Simulation summary

Task: estimate the r2SCAN+U result for the cubic molybdenum oxide Mo2O3 (111) surface [Ia-3, no. 206].
Answer: surface energy 1.2 J/m2

Task: estimate the DFT-r2SCAN result for LaTa7O19 [P-6c2].
Answer: volume 13 Å³/atom